Simulation summary

Ta5VPt2 (P-4m2, No. 115), alternating spin-up and spin-down (110) planes; TM; density of states within about 0.4 eV of the Fermi level: 1.015 states/eV per atom; largest spin moment on one atom: 0.442 μB
ordered Ta0.5Nb0.5N (P-3m1, No. 164); WC; density of states within about 0.4 eV of the Fermi level: 0.280 states/eV per atom
Cu2PbSeS2 (Cc, No. 9), using the Cu2GeSeS2 cell parameters; AM05; density of states within about 0.4 eV of the Fermi level: 0.413 states/eV per atom
Sn6GeC5 (P3m1); optB88-vdW; density of states within about 0.4 eV of the Fermi level: 0.305 states/eV per atom